With PET-MAD-S 1.6 (machine-learned potential), we obtain for Mg6Pd2Cu (P-3m1) (remark: without LO-TO splitting) a highest-frequency Γ mode without LO–TO splitting of 318 cm^-1.